With B3LYP-D4/C-PCM, we obtain for the second intermediate in the aqueous oxidation of the Si-Sn bond of Si(OH)3-SnH3 (a cluster model of SiGeSn) by H2O2 (3 further explicit waters, etchant at 1 mol/L, multistep oxidation; at this point: with the bond broken and a new group on the center) a Si–Sn(leaving group) distance of 4.479 Å. With PBEsol ΔSCF on r²SCAN+rVV10 geometries, we obtain for a C atom (in C8H21HfN2O; bonded to 3 H and C; one of 4 alike) of the adsorbed product of the step O-Hf(NEt2)3* + H2O → O-Hf(NEt2)2(OH)* + HNEt2 (earlier: Hf(NEt2)4 binds at O-H and loses NEt2 as HNEt2) on α-cristobalite SiO2(101) with 4.9 single silanols per nm² (coverage 0.61 per nm²) (remark: its lab check passed, but had no case like this; the product may have lower forms) a C 1s core-level binding energy (CLBE, from the surface's pre-adsorption vacuum level, aligned to one measured peak) of 289.96 eV.